Simulation summary

crystal  symmetry  theory  E_form [eV per atom]
HfSe8Ta2Zr  C2/m  rVV10  -0.99